PBEsol on HSE06 geometries gives a B atom occupying a C lattice site complexed with F in an interstitial position (B_C–F_i) in 4H-SiC (No. 186) (4H polytype, charge +1, spin 1/2, on the quasi-cubic site of C, about Cs symmetry, nucleus: C with 4 Si at 1.87 to 1.92 Å, 3.15 Å from the atom with the most spin, mean of 2 alike) a ¹³C Fermi contact term a of 1.33 MHz, a dipolar part of the ¹³C hyperfine interaction, (A∥ − A_iso)/2 of 3.73 MHz and a N↑ − N↓ in the atom's Voronoi cell of 0.032 electrons.

ωB97M-V//ωB97X-D3(BJ) predicts that gaseous SeHPh (name: hydrido(phenyl)selenium) has an energy of the relaxed cation relative to the cation at the neutral geometry of -0.10 eV.

rev-vdW-DF2 gives Mo(PhEt) adsorbed on Mo(110) (PhEt: ethylbenzene) a shortest Mo_ads–Mo_surf distance of 2.39 Å, a shortest C–Mo bond length between adsorbate and surface of 2.19 Å, a length of the longest C-C bond within the adsorbed species of 1.53 Å, a Mo–C bond length in the adsorbate of 2.46 Å and a Mo–H bond length in the adsorbate of 2.12 Å.

r2SCAN meta-GGA gives yttrium nickel germanide (YNi2Ge2) (No. 139) (cell and coordinates from the r²SCAN meta-GGA) a Fermi velocity averaged over the Fermi surface of 5.48 ×10⁵ m/s.

HSE06 hybrid DFT gives P21/c Hf0.5Zr0.5O2 co-doped with 12.5% Nb on the cation sublattice and 6.25% N on the anion sublattice (unstressed, disorder represented by a single Hf14Zr14Nb4O60N4 quasirandom cell) a one third of the trace of the static dielectric tensor at fixed strain of 20.4, a lowest eigenvalue of the clamped static dielectric tensor of 16.4, an intermediate principal component of the static permittivity tensor (clamped) of 21.7 and a highest principal component of the static clamped-strain permittivity of 23.1.

detailed balance with unit sticking on RPBE//rev-vdW-DF2 predicts that AlH3 adsorbed on Al-terminated RuAl(100) (remark: the same calculation in rev-vdW-DF2 missed its lab check on binding energies) has a desorption rate constant at 200 °C, log10(k/s⁻¹) of -3.7, a desorption rate constant at 300 °C, log10(k/s⁻¹) of -0.2 and a desorption rate constant at 400 °C, log10(k/s⁻¹) of 2.3.

HSE06 hybrid DFT gives N in an interstitial position (N_i) in hafnium zirconium oxide (HfZrO4) (No. 7) (polar orthorhombic phase, Hf and Zr in alternate (001) planes, charge +2, spin 1/2, about C1 symmetry, nucleus: O with 2 Zr at 2.06 to 2.18 Å and 1 Hf at 2.09 Å, 2.49 Å from the atom with the most spin) a ¹⁷O principal hyperfine coupling constant (smallest in magnitude) of -2.67 MHz, an intermediate-magnitude principal value of the ¹⁷O hyperfine tensor of -2.99 MHz, a ¹⁷O principal hyperfine coupling constant (largest in magnitude) of -12.4 MHz and a core correction A1c to the ¹⁷O Fermi-contact hyperfine coupling of 2.45 MHz.

RPBE at r2SCAN's lattice gives a P atom occupying a Ga lattice site (PGa) in β-Ga2O3 (charge +2, at a 4-fold site of Ga, Cs symmetry, local vibrational mode: the 3rd highest of 4) (remark: its lab check passed, but had no case like this) a mode frequency (harmonic) of 940 cm-1.

r2SCAN meta-GGA gives the F_O defect in a-In-Zn-O (In/Zn = 1/1) (parent site O, CN = 3: Zn (1.96 Å), In (2.02 Å), In (2.14 Å)) (remark: a learned potential made the glass; not checked against measurements; one site in one model; in a larger cell the conduction band may take its electrons) an E_CBM - E(−1/+1) of -1.14 eV.

harmonic transition-state theory on r2SCAN+rVV10//rev-vdW-DF2 gives the fragmentation of adsorbed Al(CH3O)Cl2 into AlCl2 and CH3O adspecies on Al-terminated Al3Ta(110) (remark: the same calculation in rev-vdW-DF2 missed its lab check on barriers) a log10(kf/s⁻¹) at 200 °C of 1.8, a log10(kf/s⁻¹) at 300 °C of 3.7, a log10(kf/s⁻¹) at 400 °C of 5.1, a log10 of the reverse rate constant in s⁻¹ at 300 °C, per site at unit coverages of 11.0 and a log10 of the reactive sticking coefficient at 300 °C of 0.0.

r2SCAN meta-GGA gives a Zn atom (with a share of the trapped electrons; neighbours O at 1.97, 2.02 and 2.04 Å; nearest metal Zn at 2.51 Å; 1.67 Å from the defect) at an O vacancy (charge 0; the missing O was bonded to 2 In and 2 Zn; nearest metals Zn at 1.7 Å, Zn at 1.8 Å, In at 2.4 Å, In at 2.7 Å and Zn at 2.7 Å) in amorphous In-Ga-Zn oxide (In:Ga:Zn = 5:1:3) (remark: a learned potential made the glass) a Δns in the atomic sphere relative to the same atom without the defect of 0.06.

optB88-vdW//rev-vdW-DF2 gives Ti(NH)Cl3* → Ti(HCl)NCl2* on N/Ti-terminated TiN(100) (remark: the same calculation in rev-vdW-DF2 missed its lab check) an energy barrier for the surface reaction from the adsorbed initial state of 2.53 eV.

optB88-vdW//r2SCAN+rVV10 predicts that the reaction OH* + benzotriazole → C6H4N3* + H2O on amorphous Al2O3 with 7.2 OH/nm² (1.11 nm² supercell) (remark: r2SCAN+rVV10 missed its lab check on barriers; a higher saddle may lie on the way; includes a surface proton's move; one patch of a glass that a learned potential made; other bonds change too; the slab has a lower form) has an activation barrier from the adsorbed state of 0.59 eV.

r2SCAN with half a core hole gives an O atom (neighbours Ga at 1.91 Å (which has 4 O), Zn at 1.94 Å (3 O), Zn at 2.02 Å (3 O), Zn at 2.21 Å (6 O); 3.03 Å from the defect) at an O vacancy (charge 0; the missing O was bonded to 1 In, 1 Ga and 2 Zn; nearest metals Ga at 1.5 Å, In at 1.9 Å, Zn at 2.2 Å, Zn at 2.5 Å and In at 3.5 Å) in amorphous InGaZnO4 generated with a cooling rate of 270 K/ps (1 eV broadening, energies calibrated against the measured ZnO peak) (remark: such values missed their lab check; a learned potential made the glass) an O K-edge XANES onset energy at σ = 0.25 Mb of 532.06 eV, a centroid energy of the O K-edge absorption spectrum between 528 and 548 eV of 538.79 eV, an energy position of peak 1 of 2 in the O K-edge X-ray absorption near-edge structure of 533.5 eV and a hν at the 2nd of 2 O K-edge absorption maxima of 537.8 eV.

PBEsol (partly with r2SCAN force constants) + T-matrix and Boltzmann transport predicts that an As atom occupying an Al lattice site (AsAl) in aluminum nitride (AlN) (charge state 0, defect concentration 1×10²⁰ cm⁻³, orientational average) (remark: the same calculation in r2SCAN missed its lab check) has a κ_lat at 300 K with boundary scattering (L = 20 nm) of 26.2 W m⁻¹ K⁻¹, a κ_lat at 300 K with boundary scattering (L = 100 nm) of 49.9 W m⁻¹ K⁻¹ and a κ_lat at 300 K with boundary scattering (L = 1000 nm) of 72.0 W m⁻¹ K⁻¹.

r2SCAN+rVV10//rev-vdW-DF2 predicts that C2H4 adsorbed on Al/Ni-terminated NiAl(110) (remark: the same calculation in rev-vdW-DF2 missed its lab check) has an adsorbate binding energy (negative = attractive) of -0.65 eV and a formation energy relative to CH4(g) and H2(g) of 1.96 eV.

PBE0-D3(BJ) predicts that the gas-phase reaction ZnH(NEt2) → ZnH2 + EtN=CHMe (remark: not checked against measurements) has a reaction enthalpy ΔHr at T = 298 K of 104.9 kJ/mol and a reaction entropy at a temperature of 298 K and a pressure of 1 bar of 154 J/(mol K).

ωB97M-V/SMD//B3LYP-D4 gives OH⁻-induced Si–O scission of Si(NH2)2(OH)-OSiH3 (SiON cluster model) in water (with 3 extra explicit water molecules and 1 M etchant, via an associative route) (remark: this method missed its lab check) a G_rel of the reactant complex (RC) at 25 °C, with the infinitely separated reactants set to zero of -7.1 kJ/mol, an activation free energy ΔG‡ from the isolated reactants to TS1 at 25 °C (H transfer with formation of the Si-O bond) of 50.9 kJ/mol, a Gibbs energy of the addition intermediate at 25 °C measured from the isolated reactants of 15.3 kJ/mol, a free energy of the second transition state (Si–O bond breaking) relative to the isolated reactants at 25 °C of 33.3 kJ/mol and a free energy of the product complex with respect to the isolated reactants at 25 °C of 9.8 kJ/mol.

scalar-relativistic LDA gives an isolated pair of neutral Ca and Pb atoms (lowest electronic state found, head-on collision, by centre-of-mass energy) (remark: not checked against measurements) an internuclear separation at closest approach for E = 300 eV of 0.891 Å, an internuclear separation at closest approach for E = 1000 eV of 0.644 Å and an internuclear separation at closest approach for E = 3000 eV of 0.4534 Å.

optB88-vdW//r2SCAN+rVV10 gives the reaction O-H* + MoCp2H2 → O-MoH2(C5H5)* + CpH (with that O pulled off the surface; MoCp2H2 = bis(cyclopentadienyl)dihydridomolybdenum) on Cu2O(100) with bridging OH at an areal density of 5.6/nm², standing in for copper's native oxide (1.43 nm² supercell) (remark: r2SCAN+rVV10 missed its lab check on barriers) an activation barrier from the adsorbed state of 1.85 eV and an energy of the transition state with respect to the separated reactants of 0.78 eV.

ωB97M-V/SMD//B3LYP-D4 predicts that aqueous-phase Si–O bond cleavage by H2O in a Si(OSiH3)(CH3)2-OSiH3 cluster model of low-k organosilicate glass (associative reaction in pure water with 3 more waters included explicitly) (remark: this method missed its lab check) has a ΔE_elec of the reactant complex vs. separated reactants of -28.7 kJ/mol, an electronic energy of the Si–O bond-forming first transition state with respect to the separated reactants of 67.9 kJ/mol, an electronic energy of INT1 (adduct) relative to the isolated reactants of 60.6 kJ/mol, an electronic energy change from the isolated reactants to transition state 2 (hydrogen transfer) of 66.6 kJ/mol, a ΔEel(separated reactants → adduct IM2) of 66.0 kJ/mol and an electronic energy of the third transition state relative to the separated reactants (Si-O breaks and 2 H transfers) of 73.7 kJ/mol.

HSE06 on r2SCAN geometries gives an In atom (neighbours O at 2.07, 2.09, 2.10, 2.17 and 2.34 Å; nearest metal Ga at 3.26 Å; 5.02 Å from the defect) at an O vacancy (charge +1; the missing O was bonded to 1 In and 2 Ga; nearest metals Ga at 1.5 Å, Ga at 2.5 Å, In at 2.6 Å, In at 3.4 Å and Ga at 3.6 Å) in a-InGaO (In:Ga = 1:5) (remark: not checked against measurements; a learned potential made the glass; this method's Ga and In couplings were 30 to 70% too small in two measured radicals; the isotropic part lacks core polarization; this form is never the stable one in HSE06) an isotropic part of the ¹¹⁵In hyperfine tensor of 96.0 MHz, a ¹¹⁵In HFCC (smallest-magnitude principal component) of 92.0 MHz, a second-strongest principal hyperfine coupling to the indium-115 nucleus of 93.0 MHz and a principal ¹¹⁵In hyperfine coupling constant of greatest magnitude of 103 MHz.

RPA@PBEsol//r2SCAN+rVV10 gives EtOH adsorbed on Si(100)-(2×1), with one H on each dimer atom (undissociated, 0.85 molecules/nm²) (remark: not checked against measurements) an electronic adsorption energy ΔE_ads, exothermic negative of -0.23 eV.

PBE0-D3(BJ)//ωB97X-D3(BJ) gives gaseous CuCl(py) (name: chloro(pyridine)copper) (remark: not checked against measurements) a vertical EA of 0.60 eV, an adiabatic electron affinity Eea of 0.88 eV and an anion VDE of 0.98 eV.

transition-state theory with Eckart tunneling on ωB97M-V//ωB97X-D3(BJ) gives the gas-phase abstraction Nb((CH3)3CN)(N(CH3)2)3 + H → Nb(CH3C(CH2)(CH3)N)(N(CH3)2)3 + H2 (remark: not checked against measurements) a base-10 logarithm of the high-pressure-limit probability of reaction per collision at 100 °C of -7.4, a base-10 logarithm of the high-pressure-limit probability of reaction per collision at 200 °C of -6.3, a base-10 logarithm of the high-pressure-limit probability of reaction per collision at 300 °C of -5.5 and a base-10 logarithm of the high-pressure-limit probability of reaction per collision at 400 °C of -4.9.

r2SCAN with semicore states predicts that an In atom (bonded to 5 O at 2.04 to 2.17 Å) in amorphous 3:1:2 indium-gallium-zinc oxide (quenched, defect-free, sample ID 2) (remark: such values missed their lab check, which had only other elements; a learned potential made the glass) has a quadrupole coupling constant C_Q of ¹¹⁵In of -197 MHz.

LAK on r2SCAN geometries predicts that an O atom (bonded to 1 In and 2 Ga at 1.81 to 2.19 Å) in amorphous 1:2:1 indium-gallium-zinc oxide (quenched, defect-free, sample ID 3) (remark: such values missed their lab check; a learned potential made the glass) has a NQCC C_Q for ¹⁷O of 5.17 MHz.

r2SCAN+rVV10 predicts that a free-standing (110) film of 10 cation layers cut from rock salt (Fm-3m) MgO (bare) (remark: not checked against measurements) has a bond length averaged over cation layer 1 as counted from each of the two surfaces of 2.039 Å, a bond length averaged over cation layer 2 as counted from each of the two surfaces of 2.077 Å, a bond length averaged over cation layer 3 as counted from each of the two surfaces of 2.096 Å, a bond length averaged over cation layer 4 as counted from each of the two surfaces of 2.093 Å and a bond length averaged over cation layer 5 as counted from each of the two surfaces of 2.094 Å.

LC-ωPBE-D3(BJ)/SMD//B3LYP-D4 with no outer waters gives the aqueous conversion of [Ce(HO2)3(H2O)3] (roughly tricapped trigonal prismatic, doublet, ligand bound by 3 O and 3 OH, protonated at coordinated O ×3) to [Ce(HO2)3(H2O)2] (dodecahedral, doublet, ligand bound by 3 O and 3 OH, protonated at coordinated O ×3) (balanced by liquid water; ligand, in any protonation state: peroxide) (remark: not checked against measurements) a standard Gibbs energy change (ΔG°, 25 °C) of -6.8 kJ/mol.

r2SCAN-D4//ωB97X-D3(BJ) predicts that the gas-phase ion-pair process e⁻ + Ta(SH)5 → Ta(SH)4⁺ + SH⁻ + e⁻ (remark: not checked against measurements) has a thermodynamic threshold (T = 0 K) of 7.10 eV.

HSE06 hybrid DFT predicts that migration of the Cu_Ca–V_Ca pair in calcium fluoride (CaF2) (No. 225) (path: the lowest for long-range travel, charge -2) (remark: not checked against measurements) has an activation energy for migration of 1.72 eV.

B2GP-PLYP-D3(BJ)//ωB97X-D3(BJ) gives gaseous NbF (name: niobium monofluoride) (remark: not checked against measurements; a ground state's spin is unsure) an adiabatic electron affinity Eea of 0.86 eV and an anion VDE of 0.89 eV.